Q: What does r2SCAN give for Cu$_{\mathrm{Pd}}$[0] (site 2 of 4) in Pd$_9$CuIn$_2$ intermetallic [P4/mmm] (vs. pure elements, 24 atoms/cell)?
A: The formation energy is 0.28 eV.

Task: estimate the GAM result for a neutral O vacancy (site 1 of 8) in BaSr3Zr4O12 [Pm] (40-atom cell, from the pure elements) (remark: doubtful: it includes the strain energy of another functional's geometry).
Answer: formation energy 6.11 eV